crystal	system	method	result
Bi_2 on the Ru(0001) surface with θ_H = 1 ML in fcc hollows	energetically preferred 3D or upright adsorption geometry	r2SCAN+rVV10	shortest Bi-Bi distance within the cluster 2.85 Å; shortest distance to a surface Ru atom 2.73 Å; net Bader charge on the cluster 0.33 e; net Hirshfeld spin moment on the cluster 1.5 μB; adhesion energy against the free cluster frozen in this shape (positive if bound) 1.26 eV
a 2-atom Bi cluster on Mo(110), with half a layer of O in threefold hollows (2×1)	lowest flat-lying form	r2SCAN+rVV10	shortest Bi-Bi distance within the cluster 3.03 Å; shortest distance to a surface Mo atom 2.84 Å; net Bader charge on the cluster 0.16 e; net Hirshfeld spin moment on the cluster 0.0 μB; adhesion energy against the free cluster frozen in this shape (positive if bound) 3.91 eV